## tetragonal Rb2PdBr4Cl2 (101) surface in I4/mmm, slab thickness = 5.9 Å
HSE results
surface energy: 0.1 J m⁻²

## Y2ZrAs3 in I4/mmm, (110) surface, 8.4 Å film
PET-OMat-S (machine-learned potential) results
surface energy: 0.6 J m⁻²

## GaSn2Sb in I-42d, (110) surface, 9.0 Å film
MACE-MPA-0 (machine-learned potential) results
surface energy: 0.4 J m⁻²

## rhombohedral Ti4Mo3 (0001) surface in R-3m, slab thickness = 12.8 Å
GGA-PBEsol results
surface energy: 2.8 J m⁻²

## tetragonal SrScSn (100) surface in P4/nmm, slab thickness = 11.9 Å
MS1 results
remark: doubtful: it includes the strain energy of another functional's geometry
surface energy: 0.9 J m⁻²

## rhombohedral SrCu2Sn (11-20) surface in R-3m, slab thickness = 4.4 Å
GGA-PBEsol results
surface energy: 0.9 J m⁻²

## AgInBi in Immm, (100) surface, 8.3 Å film
MS1 results
remark: doubtful: it includes the strain energy of another functional's geometry
surface energy: 0.6 J m⁻²

## tetragonal Ag4Zn5 (100) surface in I4/mmm, slab thickness = 12.4 Å
OFR2 results
remark: doubtful: it includes the strain energy of another functional's geometry
surface energy: 1.1 J m⁻²

## cubic HfPdCuIn (110) surface in F-43m, slab thickness = 13.6 Å
WC results
remark: doubtful: it includes the strain energy of another functional's geometry
surface energy: 1.7 J m⁻²

## Sc3NiZn2 in P4/mmm, (110) surface, 4.6 Å film
r²SCAN results
surface energy: 1.4 J m⁻²

## tetragonal V8Ir (100) surface in I4/mmm, slab thickness = 4.4 Å
GGA-PBEsol results
surface energy: 3.3 J m⁻²

## tetragonal Ti2Mo2Rh (110) surface in I4/mmm, slab thickness = 4.4 Å
r²SCAN results
surface energy: 2.5 J m⁻²

## tetragonal Fe4Pt (110) surface in I4/m, slab thickness = 4.6 Å
r²SCAN results
surface energy: 2.7 J m⁻²

## orthorhombic MnAl2Ge (001) surface in Cmcm, slab thickness = 11.8 Å
HSE results
remark: doubtful: it includes the strain energy of another functional's geometry
surface energy: 1.4 J m⁻²

## rhombohedral Mg3VRh4 (10-10) surface in R-3m, slab thickness = 3.7 Å
PET-OMat-S (machine-learned potential) results
surface energy: 1.8 J m⁻²

## tetragonal La5RuTe4 (001) surface in I4/m, slab thickness = 12.8 Å
HSE results
remark: doubtful: it includes the strain energy of another functional's geometry
surface energy: 0.4 J m⁻²

## tetragonal MoRhPt (110) surface in I4mm, slab thickness = 5.8 Å
HSE results
remark: doubtful: it includes the strain energy of another functional's geometry
surface energy: 2.9 J m⁻²

## orthorhombic Ti2VSi3 (010) surface in Amm2, slab thickness = 3.7 Å
GGA-PBEsol results
surface energy: 2.4 J m⁻²

## triclinic Ag2PdSnF8 (110) surface in P-1, slab thickness = 11.2 Å
r²SCAN results
surface energy: 0.1 J m⁻²

## orthorhombic Hf4CN (010) surface in Cmmm, slab thickness = 11.3 Å
DFT-LDA results
remark: doubtful: it includes the strain energy of another functional's geometry
surface energy: 2.6 J m⁻²

## CuInSn2 in P4/mmm, (110) surface, 11.3 Å film
PET-OMat-S (machine-learned potential) results
surface energy: 0.4 J m⁻²

## trigonal ordered Sr0.5Ca0.5ZnSn (11-20) surface in P3m1, slab thickness = 9.3 Å
PET-OMAD-S (machine-learned potential) results
surface energy: 0.8 J m⁻²

## CuSbS2 in C2/c, (110) surface, 9.8 Å film
GGA-PBEsol results
remark: doubtful: the cells may differ in a second way, such as a distortion that only some of them made, so their differences needn't come from the stated change
surface energy: 0.0 J m⁻²

## tetragonal perovskite CsSrCl3 (100) surface, slab thickness = 7.8 Å
BLYP results
surface energy: 0.2 J m⁻²